Simulation summary

According to DFT-r2SCAN, Ar diffusing interstitially in TiAl (space group P4/mmm) (remark: not checked against measurements; run without spin, though r2SCAN would give the crystal moments; reaching this path from the most stable site may cost more) has a migration barrier for diffusion in three dimensions (without zero-point energy) of 1.31 eV and a migration barrier for diffusion in three dimensions (with zero-point energy) of 1.29 eV.